Simulation summary

beta-Si3N4, Sn incorporated on the Si sublattice (SnSi), μ_tot(q = -1) = 1 μB, μ_tot(q = -2) = 0 μB | HSE06 (remark: one charge is never the lowest (negative U); it has rearranged away from the named sites; such energies were too low in their lab check) | vertical photoionization energy (electron release from charge -2): 3.71 eV | vertical emission energy if radiative (hole capture at charge -2): 2.06 eV